the (110) AlLa2Mg surface (P4/mmm) (10.7 Å thick layer) was studied in LDA (remark: doubtful: the cells may differ in a second way, such as a distortion that only some of them made, so their differences needn't come from the stated change), where its work function φ equals 3.12 eV. Tl substituting for Pb (site 2 of 2) in Cs3RbCd2Pb2 (Pm) (1 in 8) was studied in r2SCAN, where its calculated maximum bandgap in the neighbourhood of the Fermi energy equals 0.235 eV and its calculated E_gap (HOMO-LUMO) equals 0.235 eV. Within HSE06, InTi3S6 (R-3) is found to have a DOS near EF (about ±0.4 eV) of 0.295 states/eV per atom. MnMoFe2 (Immm) was studied in PBEsol, where its volume equals 11.9 A^3/atom. Within HISS+SOC, the Zn_S defect (3-fold site) in Sb2AsS2 (C2/m) (dopant: Zn, 8.33%) is found to have a calculated maximum bandgap in the neighbourhood of the Fermi energy of 0.580 eV and a calculated E_gap (HOMO-LUMO) of 0.580 eV. Within r2SCAN, cubic TiF3 is found to have an a-axis length of 3.911 Å. Within HSE06, the neutral V_Pt defect (site 1 of 2) in PtCaP (Pmc2_1) (24-atom host supercell) is found to have a calculated E_gap (HOMO-LUMO) of 0.070 eV. Cu4Sr4Si3Ge5 (Cm) was studied in PBEsol, where its Si–neighbour distance averaged over the 3 closest atoms equals 2.421 Å and its Ge–neighbour distance averaged over the 3 closest atoms equals 2.474 Å. V3Se3S (Cm) was studied in MS-PBEl, where its DOS near EF (about ±0.4 eV) equals 0.397 states/eV per atom, its spin polarization near the Fermi level equals 95.93 % and its max. atomic spin moment ms equals 2.279 μB. Within r2SCAN, the (110) Fe4ZrHf3 surface (P4/mmm) (4.4 Å thick layer) is found to have a spin polarization near the Fermi level of -42.40 % and a max. atomic spin moment ms of 2.358 μB. the (001) NiRu2 surface (Cmcm) (4.2 Å thick layer) was studied in r2SCAN, where its DOS near EF (about ±0.2 eV) equals 1.365 states/eV per atom. The Ni_Au defect (next to 1 Au, 4 Bi, 4 Cu and 1 Sn) in BiSnCu2Au2 (I4mm) (1 out of 10) was studied in HSE06, where its substitutional energy equals 0.12 eV. A neutral H interstitial in CsC2O2 (C2/m) (40-atom cell) was studied in LDA, where its total spin magnetic moment of the cell equals 0.999 μB and its max. atomic spin moment ms equals 0.212 μB. Ag5CdY3Sr6 (C2/m) (long dopant–dopant distance) was studied in HSE12s (remark: doubtful: it includes the strain energy of another functional's geometry), where its energy of the pair relative to the two isolated defects equals -0.007 eV. YAu8Al2 (C2/m) was studied in HSE06, where its calculated electronic band gap equals 0.00 eV. Within r²SCAN+SOC, a neutral Pt vacancy in Mg2PtPd (Cmmm) (32-atom cell, from the pure elements) (remark: doubtful: it includes the strain energy of another functional's geometry) is found to have an energy of formation of 2.11 eV.